r2SCAN gives Ba3Ga2GeSi (C2/c) a volume of 31 Å³/atom.
r2SCAN gives FeCoNi10 (C2/m) a volume of 11 Å³/atom.
r2SCAN predicts that pyroxene CoSrGe2O6 has a volume of 13 Å³/atom.
MACE-MPA-0 (machine-learned potential) gives CoMnO4 (Imma, #74) a volume of 11 Å³/atom.